Computed values

Within DFT (r2SCAN), AgIn2Ga5 (P21/m) is found to have a field gradient Vzz (Ag) of 6.82 ×10²¹ V/m² and a field gradient's asymmetry (Ag) of 0.72.

Within r2SCAN+rVV10, C10H22N4O10 (C2, No. 5) is found to have an elastic constant (C11) of 59.8 GPa, an elastic constant (C12) of 21.1 GPa, an elastic constant (C13) of 28.3 GPa, an elastic constant (C22) of 42.7 GPa, an elastic constant (C23) of 17.1 GPa and an elastic constant (C33) of 47.1 GPa.

La5Ge2Bi (I4/mcm, No. 140) was studied in DFT (r2SCAN), where its plasma frequency equals 1.49 eV, its rms Fermi velocity equals 1.87 ×10⁵ m/s, its resistivity times mean free path equals 45.8 ×10⁻¹⁶ Ω m², its lowest plasma frequency equals 1.28 eV, its highest plasma frequency equals 1.59 eV and its resistivity times mean free path along best axis equals 41.6 ×10⁻¹⁶ Ω m².

GaZr5Sb3 (P6_3/mcm, No. 193) was studied in DFT (r2SCAN), where its permittivity at 633 nm (ε1) equals -0.33 and its permittivity at 633 nm (ε2) equals 19.

TaMo3Fe8 (P3m1) was studied in DFT (r2SCAN), where its nearest neighbours (Fe–Fe) equals 2.37 Å, its nearest neighbours (Mo–Fe) equals 2.76 Å and its nearest neighbours (Ta–Fe) equals 2.81 Å.

Ta5TiC3 (C2/m, No. 12) was studied in DFT (r2SCAN), where its unscreened plasma energy of free electrons equals 4.27 eV, its least unscreened plasma energy over polarisations equals 3.61 eV, its lowest plasmon equals 21.91 eV, its sunlight absorbed by an opaque piece equals 46 %, its daylight through a 10 nm film equals 25 % and its width of hyperbolic range equals 0.00 eV.

MnHg2RbBr8 (P-1, No. 2) was studied in hybrid DFT (HSE06), where its calculated band gap equals 1.19 eV.

Within DFT (r2SCAN), SnIn4Au3Sr2 (P-4m2, No. 115) is found to have a volume of 25.7 Å³ per atom.

CuPdSb2 (P-3m1, No. 164) was studied in DFT (r2SCAN), where its resistivity times mean free path along worst axis equals 13.2 ×10⁻¹⁶ Ω m².

Fe5Mn (Cm, No. 8) was studied in DFT (r2SCAN), where its energy of formation equals 0.15 eV per atom.

Al7Ag2Yb3 (R-3m, No. 166) was studied in DFT (r2SCAN), where its mean Bader basin volume (Yb) equals 17.2 Å³, its mean Bader basin volume (Ag) equals 24.7 Å³ and its mean Bader basin volume (Al) equals 18.8 Å³.

Sr2TlNaBr6 (R3, No. 146) was studied in r2SCAN+rVV10, where its energy above hull equals 68 meV/atom, its cohesive energy equals 3.58 eV/atom, its density equals 4.09 g/cm³ and its formation energy with spin-orbit coupling equals -1.930 eV/atom.

Within r2SCAN + spin-orbit coupling, IrLi2NaCl6 (R3, No. 146) is found to have a valence spin splitting of 22 meV and a conduction spin splitting of 10 meV.

ThCu2NaCl8 (P-1, No. 2) was studied in r2SCAN+rVV10, where its energy above hull equals 62 meV/atom, its cohesive energy equals 3.87 eV/atom, its density equals 3.60 g/cm³ and its formation energy with spin-orbit coupling equals -1.687 eV/atom.

Within DFT (r2SCAN), AlAuNiNb (P4mm, No. 99) is found to have a states at the Fermi level of 0.76 per eV per atom.

Al5Ru6Fe (Immm, No. 71) was studied in DFT (r2SCAN), where its plasma frequency equals 3.07 eV, its rms Fermi velocity equals 2.85 ×10⁵ m/s, its resistivity times mean free path equals 16.4 ×10⁻¹⁶ Ω m², its lowest plasma frequency equals 2.83 eV, its highest plasma frequency equals 3.30 eV and its resistivity times mean free path along best axis equals 15.1 ×10⁻¹⁶ Ω m².

Within DFT (r2SCAN), TaNpNaO6 (P-31c, No. 163) is found to have a site moments (Np) of 1.02 μB and a site moments (O) of -0.04 μB.

Within DFT (r2SCAN), SnRhCa (P4/nmm, No. 129) is found to have a width of hyperbolic range of 0.00 eV and a mean interband ε2 from 800 to 2500 nm of 19.

Ru2HoSiC (Cmcm, No. 63) was studied in DFT (r2SCAN), where its shear modulus equals 83.5 GPa, its Young's modulus equals 220 GPa, its Poisson ratio equals 0.32, its density equals 9.14 g/cm³, its hydrostatic bulk modulus equals 197 GPa and its universal anisotropy index equals 0.33.

WPuB4 (Pbam, No. 55) was studied in DFT (r2SCAN), where its nearest neighbours (B–B) equals 1.77 Å, its nearest neighbours (W–B) equals 2.36 Å and its nearest neighbours (Pu–B) equals 2.70 Å.

Within r2SCAN+rVV10, C16H13N3O5 (P2_1, No. 4) is found to have a volume of 9.5 Å³ per atom.

Within r2SCAN+rVV10, CaBaSiS4 (P2_1/m, No. 11) (remark: elastically unstable) is found to have an elastic constant (C11) of 75.5 GPa, an elastic constant (C12) of 19.3 GPa, an elastic constant (C13) of 30.0 GPa, an elastic constant (C22) of 75.4 GPa, an elastic constant (C23) of 18.3 GPa and an elastic constant (C33) of 94.2 GPa.

Within DFT (r2SCAN), CuRh9V2 (P4/mmm, No. 123) is found to have a reflectance (450 nm) of 75 %, a reflectance (550 nm) of 76 %, a reflectance (633 nm) of 78 % and a reflectance (650 nm) of 77 %.

SnCdAg2Te2Se2 (Fmm2, No. 42) was studied in r2SCAN+rVV10, where its shear modulus equals 11.9 GPa, its Young's modulus equals 32.8 GPa, its Poisson ratio equals 0.38, its density equals 5.89 g/cm³, its hydrostatic bulk modulus equals 47.2 GPa and its universal anisotropy index equals 0.97.

Within r2SCAN+rVV10 shifted to the HSE06 gap, C7H14ClN10O6Sm (P-1, No. 2) (remark: 4f levels left out) is found to have an onset of direct absorption at 1 per μm of 5.36 eV, a calculated onset above band gap of 0.02 eV, an onset of direct absorption at 10 per μm of 5.45 eV, a direct absorption at 589 nm of 0.00 per μm and an efficiency of an ideal solar cell 0.5 μm thick by direct absorption of 0.0 %.

Within DFT (r2SCAN), Nb2ZrSb (Cmcm, No. 63) is found to have a quadrupole coupling size (Sb) of 21.9 MHz and a highest NQR line (Sb) of 6.39 MHz.

Within DFT (r2SCAN), InMg2Sr (Cmcm, No. 63) is found to have an electrons per atom (filled shells, In 5s) of 1.7, a band centre from the Fermi level (filled shells, In 5s) of -5.45 eV, an electrons per atom (filled shells, In 5p) of 3.7 and a band centre from the Fermi level (filled shells, In 5p) of -1.56 eV.

Within DFT (r2SCAN), Pd2V3 (I4/mmm, No. 139) is found to have a mean Bader basin volume (V) of 11.8 Å³ and a mean Bader basin volume (Pd) of 17.4 Å³.

Within r2SCAN+U, Pu2Br3F2 (C2/m) is found to have a calculated band gap of 0.12 eV.

Within DFT (r2SCAN), Al2Ru3Mo (P4/mmm, No. 123) is found to have an elastic constant (C11) of 341 GPa, an elastic constant (C12) of 167 GPa, an elastic constant (C13) of 198 GPa, an elastic constant (C33) of 366 GPa, an elastic constant (C44) of 134 GPa and an elastic constant (C66) of 144 GPa.

AgNi2Sc5 (I4/mcm, No. 140) was studied in DFT (r2SCAN), where its field gradient Vzz (Ni) equals -3.77 ×10²¹ V/m², its field gradient's asymmetry (Ni) equals 0.36, its quadrupole coupling size (Ni) equals 14.8 MHz, its highest NQR line (Ni) equals 7.54 MHz, its field gradient Vzz (Ag) equals 2.18 ×10²¹ V/m² and its field gradient's asymmetry (Ag) equals 0.00.

Within hybrid DFT (HSE06), Nb2P4O15 (P21) is found to have a calculated least direct gap of 5.34 eV and a calculated band gap with spin-orbit coupling of 5.33 eV.